We ran DD-PBE0 on O interstitial defect in a low-density amorphous InGaZnO4 network (4.75 g cm⁻³) (at a site where it rests at charge 0 as a peroxide ion, with O bonded to Ga at 1.90 Å, In at 2.28 Å, and O bonded to Zn at 2.15 Å, In at 2.25 Å, In at 2.26 Å) (remark: a learned potential made the glass; not checked against measurements, and a related check on crystals missed; a single hole may be bound too weakly; one site in one model; includes a lasting rearrangement of the glass; a lower form of another sort isn't counted) and found that its transition level below conduction band (-1/-2) is 2.55 eV and its transition level above valence band (-1/-2) is 1.60 eV.
We ran HISS on substitutional Cl on the O site in amorphous In-Ga-O (In:Ga = 1:5) (O site, d(Ga–O) = 1.83, 1.95, 1.95 Å in the defect-free cell) (remark: a learned potential made the glass; not checked against measurements; one site in one model; one of its charges may have a lower form; includes a lasting rearrangement of the glass) and found that its transition level below conduction band (+1/-1) is -0.26 eV.